* Fe4ZnGaC2 [P-6m2], neutral zinc vacancy (VZn), 32-atom supercell: DFT-PBEsol density of states within about 0.4 eV of the Fermi level 0.735 states/eV per atom, spin polarisation near the Fermi level -51.01 %, net spin moment of the cell 20.07 μB, largest spin moment on one atom 1.424 μB
* Ru2Ni3Al2Si3 [Amm2]: DFT (r2SCAN) density of states within about 0.4 eV of the Fermi level 0.282 states/eV per atom, shear modulus (Hill average) 84.66 GPa, Young's modulus (Hill average) 225.4 GPa, Poisson's ratio (Hill average) 0.331, longitudinal speed of sound in a polycrystal 6.789 km/s, transverse speed of sound in a polycrystal 3.410 km/s
* Y2VRh3 [R-3m]: optPBE-vdW density of states within about 0.4 eV of the Fermi level 0.664 states/eV per atom
* Nb3Ir [Pm-3n], Co substituting for Nb, 1 in 24: r2SCAN+rVV10 density of states within about 0.4 eV of the Fermi level 0.726 states/eV per atom
* beta-molybdenum digermanide, molybdenum-site vanadium, 1 in every 9 substituted: DFT (r2SCAN) density of states within about 0.4 eV of the Fermi level 0.260 states/eV per atom
* Ni9Sn2Sb [I4/mmm]: mBEEF density of states within about 0.4 eV of the Fermi level 0.864 states/eV per atom
* Sc6RuP2 [P31m], neutral H interstitial, 27-atom cell: DFT (r2SCAN) density of states within about 0.4 eV of the Fermi level 0.837 states/eV per atom
* NaRuBi2O6 [R3], oxygen-site nitrogen (NO) (3-fold site), 1 in every 18 substituted: DFT-PBEsol density of states within about 0.4 eV of the Fermi level 0.442 states/eV per atom
* Al8AsP3Sb4 [R-3m]: DFT-PBEsol density of states within about 0.4 eV of the Fermi level 0.347 states/eV per atom, energy of mixing from Al2AsSb and Al2PSb in the R-3m structure 3.110 meV/atom
* TiHf2NbO8 [Pmm2], neutral oxygen vacancy (VO) (site 5 of 8), 24-atom supercell: r2SCAN+SOC density of states within about 0.4 eV of the Fermi level 0.205 states/eV per atom
* BaMgCu2 [R-3m], Ag substituting for Mg, 1 in 8: DFT (r2SCAN) density of states within about 0.4 eV of the Fermi level 0.490 states/eV per atom
* SrAgO2 [P4/mmm]: optB88-vdW density of states within about 0.4 eV of the Fermi level 0.166 states/eV per atom